Task: estimate the optB88-vdW//rev-vdW-DF2 result for SiF2(CH3)2 adsorbed on the Mo(110) surface (remark: the same calculation in rev-vdW-DF2 missed its lab check on binding energies).
Answer: ΔG of adsorption at 200 °C and a pressure of 10 Pa, harmonic adsorbate model 0.62 eV, ΔG of adsorption at 300 °C and a pressure of 10 Pa, harmonic adsorbate model 0.86 eV and ΔG of adsorption at 400 °C and a pressure of 10 Pa, harmonic adsorbate model 1.08 eV